Computed values

formula	symmetry	system	functional	remark	result
YbAu4	C2/m	In substituting for Au, 1 in 24	MS-B86bl	doubtful: it includes the strain energy of another functional's geometry	substitution energy -0.17 eV
tetragonal MgTl<sub>2</sub>SnS<sub>4</sub>	I-42m	Ga-for-Sn substitution (Ga<sub>Sn</sub>), 1 in 4	DFT-PBEsol	-	substitution energy -0.03 eV
monoclinic Mg<sub>3</sub>CdHgSeTe<sub>4</sub>	Cm	-	DFT-PBEsol	-	shear modulus (Hill average) 12.69 GPa; Young's modulus (Hill average) 34.37 GPa; highest zone-centre vibration of the computed cell 278.9 cm⁻¹; energy of mixing from Cd4HgSeTe4 and Mg4HgSeTe4 in the Imm2 structure -2.922 meV/atom; Poisson's ratio (Hill average) 0.355; longitudinal speed of sound in a polycrystal 3.353 km/s
tetragonal SrCa<sub>5</sub>Mg<sub>4</sub>	P4/mmm	Na-for-Ca substitution (Na<sub>Ca</sub>) (site 2 of 3), 1 in 20	DFT-r2SCAN	-	lattice constant a 3.983 Å; lattice constant c 21.95 Å; mean distance from the doped site to its 4 nearest neighbours 3.399 Å; change in volume per atom -0.276 %
hexagonal Cu<sub>5</sub>In	P-62m	(10-10) face, 4.0 Å film	HISS	-	density of states within about 0.2 eV of the Fermi level 0.273 states/eV per atom
tetragonal MnSn<sub>4</sub>Se<sub>5</sub>	I4	-	MACE-MPA-0 (machine-learned potential)	-	shear modulus (Hill average) 15.37 GPa; Young's modulus (Hill average) 41.05 GPa; elastic constant C11 83.63 GPa; elastic constant C12 23.08 GPa; elastic constant C13 19.44 GPa; elastic constant C33 84.00 GPa
monoclinic TlNbOBr<sub>4</sub>	C2	-	r²SCAN+rVV10	-	volume 27.0 Å³/atom
BaIrAs2	Cmcm	(001) surface, 11.3 Å film	DFT-r2SCAN	-	density of states within about 0.2 eV of the Fermi level 0.509 states/eV per atom
Ru2RhCoAl4	R3m	(11-20) surface, 8.3 Å film	DFT-r2SCAN	-	density of states within about 0.2 eV of the Fermi level 0.570 states/eV per atom
rhombohedral NiAgCu<sub>5</sub>	R3m	(11-20) face, 5.2 Å film	DFT-PBEsol	-	work function 4.49 eV
monoclinic Ca<sub>2</sub>Hf<sub>3</sub>O<sub>8</sub>	C2/m	(100) face, 5.2 Å film	DFT-PBEsol	doubtful: two programs disagree under PBEsol	electron affinity 1.09 eV
tetragonal IrZnGa<sub>4</sub>	I4/mcm	neutral H in an interstitial position (H<sub>i</sub>), 24-atom cell	DFT-r2SCAN	-	density of states within about 0.4 eV of the Fermi level 0.348 states/eV per atom
rhombohedral Mn<sub>2</sub>Fe<sub>4</sub>Ni	R-3m	-	MEAM (force field)	-	volume 11.8 Å³/atom
TaNb2Mo3	Amm2	(010) surface, 9.6 Å film	WC	-	work function 3.43 eV
Cu2Sn2P3Sb	C2	-	PET-OMat-S (machine-learned potential)	-	energy of formation 0.00 eV/atom
monoclinic In<sub>6</sub>PAs<sub>2</sub>Sb<sub>3</sub>	Cm	neutral In vacancy (V<sub>In</sub>) (site 4 of 6), 24-atom cell	DFT-r2SCAN	-	mean outward shift of the defect site's first shell of neighbours -0.153 Å; largest shift of a host atom 0.440 Å